Simulation summary

Task: estimate the DD-RSH-CAM result for Al in an interstitial position in HfSiO4 (I41/amd) (remark: a lower state may be missing; the guest may have taken a host atom's site; the carriers may be the host's own; a charge may not be stable; this method missed its lab check).
Answer: transition level above valence band (-1/-3) 7.82 eV and transition level below conduction band (-1/-3) 1.04 eV

Task: estimate the r2SCAN result for wurtzite-structure GaN with 16.7% of its cation sites occupied by Er (zero pressure, one Ga40Er8N48 SQS, single-domain state) (remark: the same calculation in r2SCAN+rVV10 missed its lab check).
Answer: piezoelectric constant d33 6.6 pm/V, piezoelectric constant d31 -3.0 pm/V, piezoelectric constant d15 -3.8 pm/V and piezoelectric constant d33,f of a clamped film (along c) 4.27 pm/V

Q: What does HSE06+D3(BJ)//r²SCAN+rVV10 give for a 6-atom Sn cluster on α-cristobalite SiO2(101) with 4.9 single silanols per nm² (lowest form found, unreacted with the surface) (remark: the same calculation in r2SCAN+rVV10 missed its lab check)?
A: The binding energy per atom against isolated adatoms (positive if bound) is 2.00 eV, the binding energy per atom against free atoms (positive if bound) is 2.79 eV and the energy to split into adsorbed clusters of 4 and 2 atoms is 3.38 eV.

Task: estimate the RPBE on r²SCAN+rVV10 geometries result for single Li atom on freestanding 1H-WS2 monolayer with two adjacent S column vacancies (four S atoms missing) (remark: not checked against measurements; the top is a crossing of two electronic states).
Answer: barrier to pass through the sheet from where it lands 3.28 eV

Q: What does r²SCAN with HSE06 band edges give for a Zr-on-Al substitution in CuAu-ordered GaAlAs2 (chemically ordered alloy) (remark: less sure for a partly filled d or f shell; this method missed its lab check)?
A: The transition level above valence band (+1/0) is 1.24 eV and the transition level below conduction band (+1/0) is 0.61 eV.

Task: estimate the rev-vdW-DF2 result for Si-terminated hexagonal MoSi2(10-11) covered with atomic phosphorus (cell cross-section 1.07 nm^2) (remark: not checked against measurements; the surface itself rearranges).
Answer: mean formation energy per adsorbate (7.5 per nm², against PH3(g) and H2(g)) -0.84 eV, mean formation energy per adsorbate (9.4 per nm², against PH3(g) and H2(g)) -0.72 eV, mean formation energy per adsorbate (11.2 per nm², against PH3(g) and H2(g)) -0.63 eV, mean formation energy per adsorbate (13.1 per nm², against PH3(g) and H2(g)) -0.54 eV and mean formation energy per adsorbate (15.0 per nm², against PH3(g) and H2(g)) -0.42 eV

Task: estimate the optB88-vdW//rev-vdW-DF2 result for adsorbed SiCl on the (111) surface of iridium (cell cross-section 1.03 nm^2).
Answer: mean formation energy per adsorbate (1.0 per nm², against SiH4(g), HCl(g) and H2(g)) -2.97 eV, mean formation energy per adsorbate (1.9 per nm², against SiH4(g), HCl(g) and H2(g)) -2.95 eV, mean formation energy per adsorbate (2.9 per nm², against SiH4(g), HCl(g) and H2(g)) -2.93 eV, mean formation energy per adsorbate (3.9 per nm², against SiH4(g), HCl(g) and H2(g)) -2.90 eV, mean formation energy per adsorbate (4.8 per nm², against SiH4(g), HCl(g) and H2(g)) -2.88 eV and mean formation energy per adsorbate (6.8 per nm², against SiH4(g), HCl(g) and H2(g)) -2.81 eV

Task: estimate the DD-PBE0 result for a-InGaZnO (In:Ga:Zn = 2:1:1) with one O atom replaced by F (relative to half a molecule each of F2 and O2, electron chemical potential at the CBM, O site with original nearest neighbours Ga at 1.83, 1.88 Å and In at 2.12 Å) (remark: a learned potential made the glass; not checked against measurements; one site in one model).
Answer: formation energy (charge +1) -0.04 eV and formation energy (charge -1) 0.99 eV

Task: estimate the PBEsol result for the Ruddlesden-Popper phase Sr2HfO4 (epitaxial (001) film at +2% misfit strain, P42/ncm symmetry, axes referred to the undistorted Ruddlesden-Popper cell, a ≤ b) (remark: not checked against measurements).
Answer: lattice constant a 4.193 Å, lattice constant b 4.193 Å, lattice constant c 12.258 Å, volume per formula unit 107.76 Å³ and mean bond angle at the anions that join octahedra 170.2 degrees

Q: What does r2SCAN give for Al0.67Sc0.33N (wurtzite), Ca content 4.17% and Si content 4.17% of cation sites (zero pressure, one Al28Sc16Si2Ca2N48 SQS, single-domain state) (remark: the same calculation in r2SCAN+rVV10 missed its lab check)?
A: The piezoelectric constant d33 is 20.1 pm/V, the piezoelectric constant d31 is -7.5 pm/V, the piezoelectric constant d15 is -2.9 pm/V and the piezoelectric constant d33,f of a clamped film (along c) is 10.93 pm/V.

Task: estimate the CCSD(T)//ωB97X-D3(BJ) result for the gas-phase dissociation ZrEtCl3 → ZrEtCl2 + Cl (remark: not checked against measurements).
Answer: bond dissociation energy at 0 K 5.10 eV

Q: What does rev-vdW-DF2 give for an ordered monolayer of the phosphonic acid C8H19O3P (R-PO(OH)2 → RPO3* + H2, R = octyl) on bare TiN(100) (3.74 molecules per nm², 1 per cell) (remark: this kind of calculation missed its lab check)?
A: The monolayer thickness (from the uncoated surface's top atom to the molecules', not counting H) is 9.9 Å.

Q: What does LAK on r²SCAN geometries give for an O atom (bonded to 3 Ga; 3.77 Å from the defect) at interstitial H (charge -1; as a hydroxyl; nearest metals Ga at 2.4 Å, Zn at 2.5 Å, In at 3.1 Å, Ga at 3.4 Å and Zn at 3.7 Å) in a-In–Ga–Zn–O with cation ratio In:Ga:Zn = 1:3:2 (remark: such values missed their lab check; a learned potential made the glass; it may ionize in a larger cell; metals trap two of the electrons, and in HSE06 such forms are almost never as stable as charge +1)?
A: The quadrupole coupling C_Q of ¹⁷O is 5.48 MHz.

Q: What does LDA give for wurtzite-structure Al0.75Sc0.25N with 4.17% of its cation sites occupied by Lu (no applied stress, one SQS realization with cell contents Al34Sc12Lu2N48)?
A: The longitudinal sound speed along c at open circuit is 8.47 km/s.

Q: What does LDA give for polar orthorhombic (Pca21) ZrO2 with Gd on 12.5% of the cation sites, Ge on 6.25% of the cation sites and compensating vacancies on 3.12% of the O sites (stress-free, one quasi-random Zr26Gd4Ge2O62 cell, single domain, axis 1 the long one and 3 along the polarization as counted from fluorite) (remark: not checked against measurements; the polar phase is strongly distorted)?
A: The piezoelectric constant e31 is 0.65 C/m², the piezoelectric constant e32 is -0.63 C/m², the piezoelectric constant e15 is 0.18 C/m² and the piezoelectric constant e24 is 0.77 C/m².

Task: estimate the r²SCAN+rVV10 result for a CoAl(001)/BaTiO3(001)/CoAl(001) capacitor (P4mm film, Co-terminated electrodes) under short-circuit boundary conditions (16 cation planes thick, ending in TiO2 below and BaO above, CsCl-type CoAl strained to fit the film, abrupt single-domain model, polarized away from the top interface, planes counted from the interface that the polarization points away from) (remark: not checked against measurements).
Answer: mean cation Bader charge in cation plane 7 1.56 e, mean cation Bader charge in cation plane 8 2.30 e, mean cation Bader charge in cation plane 9 1.56 e, mean cation Bader charge in cation plane 10 2.30 e, mean cation Bader charge in cation plane 11 1.56 e and mean cation Bader charge in cation plane 12 2.30 e

Q: What does harmonic transition-state theory on rev-vdW-DF2 give for SiFCH3* → SiCH3* + F* on the Si-terminated CoSi2(111) surface (remark: this method missed its lab check on barriers)?
A: The log10 of the forward rate constant in s⁻¹ (200 °C) is 4.3, the log10 of the forward rate constant in s⁻¹ (300 °C) is 5.8, the log10 of the forward rate constant in s⁻¹ (400 °C) is 6.9 and the log10 of the backward rate constant in s⁻¹ (300 °C, per site at unit coverages) is 6.9.

Q: What does DD-r²SCAN give for an Al-on-Si substitution in sinoite (Si2N2O) (total spin moment of 2 μB in the +1 charge state and 1 μB in the 0 charge state) (remark: from an extrapolated curve; such values missed their lab check)?
A: The relaxation energy (charge +1, from the geometry of charge 0) is 1.03 eV and the Huang Rhys factor (charge +1, from the geometry of charge 0) is 14.

Q: What does r²SCAN+rVV10 give for an individual P atom on the (111) surface of Ni (remark: not checked against measurements)?
A: The adsorption energy from the free atom (negative if bound) is -5.101 eV.

Task: estimate the HSE06 on r²SCAN+rVV10 geometries result for HfO2, o-phase, Pbca, antipolar (pinned to the (011) surface mesh of the polar phase at +3% biaxial strain, own lowest-energy film orientation) (remark: not checked against measurements).
Answer: computed band gap 5.9 eV

Task: estimate the ωB97M-V//ωB97X-D3(BJ) result for the reactant complex of the gas-phase reaction Al(CH3CH(CH3)O)(CH3)2 + SiF(OH)(OSiH3)2 → Al(OSiF(OSiH3)2)(CH3)2 + CH3CH(CH3)OH (singlet; second reactant: a molecular model of a silanol beside a fluoride; surface modeled: silica) (remark: not checked against measurements).
Answer: enthalpy at 298 K relative to the separated reactants -92.8 kJ/mol

Q: What does scalar-relativistic CCSD(T) give for the isolated neutral Si–As diatomic system (head-on impact, CM-frame energies, lowest electronic state obtained) (remark: not checked against measurements)?
A: The distance of closest approach (at 1000 eV) is 0.4871 Å and the distance of closest approach (at 3000 eV) is 0.3217 Å.

Q: What does ωB97M-V/SMD//B3LYP-D4 with no outer waters give for [Ti(C2H4NO2)(OH)3(H2O)](aq) (distorted octahedral, singlet, ligand bound by 1 amine N and 1 carboxyl O; ligand, in any protonation state: glycinate)?
A: The intrinsic atomic orbital charge on Ti is 1.47 e, the intrinsic atomic orbital charge on the glycinate ligand is -0.45 e, the intrinsic atomic orbital charge on the water ligand is 0.14 e, the mean intrinsic atomic orbital charge per hydroxide ligand is -0.38 e and the intrinsic atomic orbital charge on the most positive H is 0.431 e.

Task: estimate the PBE0-D3(BJ) result for the gas-phase reaction MoCl4 + NH3 → MoCl3(NH2) + HCl.
Answer: magnitude of the transition state's imaginary frequency 437 cm-1, N-H distance in the transition state (breaking bond) 1.633 Å, Mo-Cl distance in the transition state (breaking bond) 2.740 Å, Cl-H distance in the transition state (forming bond) 1.371 Å and Mo-N distance in the transition state (forming bond) 1.989 Å